Simulation summary

crystal; case; method; shortest nonbonded distance from adsorbate F to surface Ru [Å]; largest change in C-F bond length on adsorption [Å]
CF4 adsorbed on bare RuAl(110); coverage 1.00 per nm², intact; r²SCAN+rVV10; 3.16; 0.004